First-principles data

r2SCAN predicts that tetragonal ordered TiIn0.8Ga0.2 [P4/mmm, #123] has an energy of formation of -0.31 eV/atom. r2SCAN predicts that anti-CdI2-type Ta2C (-4.5% biaxial strain in (10-10), no Poisson relaxation) has a mean distance to the nearest neighbour of 2.122 Å, a shortest distance from C to its first shell of neighbours of 2.122 Å and a longest distance from C to its first shell of neighbours of 2.172 Å. r2SCAN gives Gd3Te2F4 [I4/mmm] an elastic constant C11 of 126.4 GPa, an elastic constant C12 of 57.25 GPa, an elastic constant C13 of 50.93 GPa, an elastic constant C33 of 78.71 GPa and an elastic constant C44 of -80.53 GPa. EV93 gives monoclinic AmCl2 [P21/c, #14] a mean electron mass of 0.91 m_e. HSE06+D3 predicts that triclinic C2ClNO [P-1, #2] (at 1.5 GPa) has a computed smallest direct gap of 4.896 eV. PET-OMAD-S+D3(BJ) (machine-learned potential) predicts that monoclinic AsOF [P21, #4] (biaxial ε_∥ = +0.5%, (010) plane) has a volume of 15.5 Å³/atom. r2SCAN gives rhombohedral La2Co17 [R-3m, #166] (remark: doubtful: it includes the strain energy of another functional's geometry) an energy of formation of -0.01 eV/atom. PBEsol predicts that orthorhombic Ti2PtAl3 [Cmmm, #65] has a volume of 15.2 Å³/atom.